Simulation summary

Task: estimate the harmonic transition-state theory on RPBE//rev-vdW-DF2 result for the reaction SiH2OC(CH3)(CHC(CH3)(O))* → acac* + SiH2* on Mo(110) (acac: acetylacetonate).
Answer: log₁₀ of the forward rate constant kf (s⁻¹) at 200 °C 12.8, log₁₀ of the forward rate constant kf (s⁻¹) at 300 °C 12.9, log₁₀ of the forward rate constant kf (s⁻¹) at 400 °C 12.9 and log10 of the reverse rate constant in s⁻¹ at 300 °C, per site at unit coverages 5.0

Task: estimate the harmonic transition-state theory on RPBE//rev-vdW-DF2 result for the reaction Ir(CH2CHCH2)3* → Ir(CH2CHCH2)2(CH2CHCH)* + H* on Al/Ir-terminated IrAl(110) precovered with 2.8 CH2CHCH2 per nm² (1.79 nm² cell) (remark: may be too fast, as any rise to the separated fragments isn't counted; the reactant is unbound in this method, so this means little).
Answer: log₁₀ of the forward rate constant kf (s⁻¹) at 200 °C -0.1, log₁₀ of the forward rate constant kf (s⁻¹) at 300 °C 2.0 and log₁₀ of the forward rate constant kf (s⁻¹) at 400 °C 3.5

Task: estimate the harmonic transition-state theory on optB88-vdW//rev-vdW-DF2 result for CH3CHO* → CH3CO* + H* on Ni/Si-terminated NiSi(111) (remark: the same calculation in rev-vdW-DF2 missed its lab check on barriers).
Answer: log₁₀ of the forward rate constant kf (s⁻¹) at 200 °C 6.0, log₁₀ of the forward rate constant kf (s⁻¹) at 300 °C 7.2, log₁₀ of the forward rate constant kf (s⁻¹) at 400 °C 8.1, log10 of the reverse rate constant in s⁻¹ at 300 °C, per site at unit coverages 5.5 and log₁₀ of the surface reaction probability per collision from the gas phase at 300 °C 0.0

Q: What does harmonic transition-state theory on RPBE//rev-vdW-DF2 give for the reaction Al(iPr-amd)(CH3)* → Al(iPr-amd)* + CH3* on Cu(111) (iPr-amd: N,N'-diisopropylacetamidinate)?
A: The log₁₀ of the forward rate constant kf (s⁻¹) at 200 °C is 7.1, the log₁₀ of the forward rate constant kf (s⁻¹) at 300 °C is 8.1, the log₁₀ of the forward rate constant kf (s⁻¹) at 400 °C is 8.9 and the log10 of the reverse rate constant in s⁻¹ at 300 °C, per site at unit coverages is 10.9.

Q: What does harmonic transition-state theory on RPBE//rev-vdW-DF2 give for hfac ligand transfer from BHOC(CF3)(CHC(CF3)(O))* to the Ru(0001) surface to give BH* (hfac: hexafluoroacetylacetonate)?
A: The log₁₀ of the forward rate constant kf (s⁻¹) at 200 °C is 0.1, the log₁₀ of the forward rate constant kf (s⁻¹) at 300 °C is 2.3, the log₁₀ of the forward rate constant kf (s⁻¹) at 400 °C is 3.9 and the log10 of the reverse rate constant in s⁻¹ at 300 °C, per site at unit coverages is 6.5.

Q: What does harmonic transition-state theory on RPBE//rev-vdW-DF2 give for *HF → *F + *H on TiSi2(021) (C49 phase, Si-terminated, a < c < b)?
A: The log₁₀ of the forward rate constant kf (s⁻¹) at 200 °C is 10.3, the log₁₀ of the forward rate constant kf (s⁻¹) at 300 °C is 10.5, the log₁₀ of the forward rate constant kf (s⁻¹) at 400 °C is 10.6, the log10 of the reverse rate constant in s⁻¹ at 300 °C, per site at unit coverages is 0.9 and the log₁₀ of the surface reaction probability per collision from the gas phase at 300 °C is -3.0.

Q: What does harmonic transition-state theory on r²SCAN+rVV10//rev-vdW-DF2 give for N(CH3)2(ads) → CH3NCH2(ads) + H(ads) on Si-terminated CoSi2(111) (remark: the same calculation in rev-vdW-DF2 missed its lab check on barriers)?
A: The log₁₀ of the forward rate constant kf (s⁻¹) at 200 °C is 1.1, the log₁₀ of the forward rate constant kf (s⁻¹) at 300 °C is 3.3, the log₁₀ of the forward rate constant kf (s⁻¹) at 400 °C is 4.9 and the log10 of the reverse rate constant in s⁻¹ at 300 °C, per site at unit coverages is 4.3.

Q: What does harmonic transition-state theory on rev-vdW-DF2 give for the reaction CH2N* → CH2* + N* on Co/Si-terminated CoSi(100) (remark: this method missed its lab check on barriers)?
A: The log₁₀ of the forward rate constant kf (s⁻¹) at 200 °C is -1.2, the log₁₀ of the forward rate constant kf (s⁻¹) at 300 °C is 1.3, the log₁₀ of the forward rate constant kf (s⁻¹) at 400 °C is 3.1 and the log10 of the reverse rate constant in s⁻¹ at 300 °C, per site at unit coverages is 4.3.

Q: What does harmonic transition-state theory on optB88-vdW//rev-vdW-DF2 give for CH2CCH(ads) → CH2CC(ads) + H(ads) on the Ir(211) surface (remark: the same calculation in rev-vdW-DF2 missed its lab check on barriers)?
A: The log₁₀ of the forward rate constant kf (s⁻¹) at 200 °C is 8.9, the log₁₀ of the forward rate constant kf (s⁻¹) at 300 °C is 9.7, the log₁₀ of the forward rate constant kf (s⁻¹) at 400 °C is 10.3 and the log10 of the reverse rate constant in s⁻¹ at 300 °C, per site at unit coverages is 5.4.

Task: estimate the harmonic transition-state theory on optB88-vdW//rev-vdW-DF2 result for SiH2(ads) → SiH(ads) + H(ads) on Si-terminated Mo3Si(110) (remark: the same calculation in rev-vdW-DF2 missed its lab check on barriers).
Answer: log₁₀ of the forward rate constant kf (s⁻¹) at 200 °C 10.1, log₁₀ of the forward rate constant kf (s⁻¹) at 300 °C 10.7 and log₁₀ of the forward rate constant kf (s⁻¹) at 400 °C 11.1

Q: What does harmonic transition-state theory on rev-vdW-DF2 give for the loss of one H atom from adsorbed CH3CH2OH to the Rh(111) surface, leaving CH3CH2O* and H*, at a CO precoverage of 9.9 per nm² (supercell area of 1.01 nm²) (remark: this method missed its lab check on clean surfaces' barriers)?
A: The log₁₀ of the forward rate constant kf (s⁻¹) at 200 °C is 1.1, the log₁₀ of the forward rate constant kf (s⁻¹) at 300 °C is 3.2, the log₁₀ of the forward rate constant kf (s⁻¹) at 400 °C is 4.7, the log10 of the reverse rate constant in s⁻¹ at 300 °C, per site at unit coverages is 7.2 and the log10 of the reactive sticking probability at 300 °C, assuming no blocking by the layer is -8.0.

Q: What does harmonic transition-state theory on r²SCAN+rVV10//rev-vdW-DF2 give for the reaction ScBr* → Sc* + Br* on Al/Sc-terminated Al3Sc(111) precovered with 13.8 Al per nm² (1.16 nm² cell) (remark: the same calculation in rev-vdW-DF2 missed its lab check on clean surfaces' barriers)?
A: The log₁₀ of the forward rate constant kf (s⁻¹) at 200 °C is -2.8, the log₁₀ of the forward rate constant kf (s⁻¹) at 300 °C is -0.2, the log₁₀ of the forward rate constant kf (s⁻¹) at 400 °C is 1.7 and the log10 of the reverse rate constant in s⁻¹ at 300 °C, per site at unit coverages is 11.1.

Task: estimate the harmonic transition-state theory on r²SCAN+rVV10//rev-vdW-DF2 result for the reaction CHCHNH2* → CHCHNH* + H* on Al/Ni-terminated NiAl(110) (remark: the same calculation in rev-vdW-DF2 missed its lab check on barriers).
Answer: log₁₀ of the forward rate constant kf (s⁻¹) at 200 °C 7.6, log₁₀ of the forward rate constant kf (s⁻¹) at 300 °C 8.6, log₁₀ of the forward rate constant kf (s⁻¹) at 400 °C 9.3 and log10 of the reverse rate constant in s⁻¹ at 300 °C, per site at unit coverages 4.2

Q: What does harmonic transition-state theory on RPBE//rev-vdW-DF2 give for the elementary step cyclo[C(CH2CH3)(SiCl2)CHCHCHCH]_ads → cyclo[C(CH2CH3)(SiCl)CHCHCHCH]_ads + Cl_ads at the Si-terminated NiSi2(111) surface?
A: The log₁₀ of the forward rate constant kf (s⁻¹) at 200 °C is 3.4, the log₁₀ of the forward rate constant kf (s⁻¹) at 300 °C is 5.1, the log₁₀ of the forward rate constant kf (s⁻¹) at 400 °C is 6.2 and the log10 of the reverse rate constant in s⁻¹ at 300 °C, per site at unit coverages is 0.2.

Task: estimate the harmonic transition-state theory on rev-vdW-DF2 result for the reaction AlH3(N(CH3)3)* → AlH2(N(CH3)3)* + H* on Al-terminated θ-CuAl2(001) precovered with 1.1 dmap per nm² (1.83 nm² cell, dmap: 1-dimethylamino-2-propoxide) (remark: this method missed its lab check on clean surfaces' barriers; the surface itself rearranges; may be too fast, as any rise to the separated fragments isn't counted).
Answer: log₁₀ of the forward rate constant kf (s⁻¹) at 200 °C 8.2, log₁₀ of the forward rate constant kf (s⁻¹) at 300 °C 9.1, log₁₀ of the forward rate constant kf (s⁻¹) at 400 °C 9.8 and log10 of the reactive sticking probability at 300 °C, assuming no blocking by the layer 0.0